4H-SiC (space group P63mc), F on C's site next to a vacancy of Si, 4H polytype, charge 0, spin 1/2, on the hexagonal site of C and the quasi-cubic site of Si, about C1 symmetry
functional: r2SCAN on HSE06 geometries
total carbon spin population: 0.97 electrons
total fluorine spin population: 0.00 electrons
total silicon spin population: 0.03 electrons

α-quartz silica, carbon atom occupying an oxygen lattice site (C_O), charge state -1, total spin 1/2, approximate point group C1
functional: PBEsol on HSE06 geometries
total carbon spin population: 0.77 electrons
total oxygen spin population: 0.14 electrons
total silicon spin population: 0.09 electrons